| crystal | symmetry | method | result |
|---|---|---|---|
| FeO7Ti2V | Cc, No. 9 | r2SCAN+U | density ρ 4.65 g/cm³; E_hull (compound itself excluded from the hull) 54 meV per atom |
| Be2N3P | Cc, No. 9 | r2SCAN | density ρ 3.24 g/cm³; crystal binding energy relative to isolated atoms 5.39 eV/atom |